DFT results

Crystal	Symmetry	Method	Relative energy (fluorite-type polymorph taken as zero) [meV atom⁻¹]
anatase-type zirconium dioxide	I4<sub>1</sub>/amd, no. 141	DFT (PBEsol)	50.59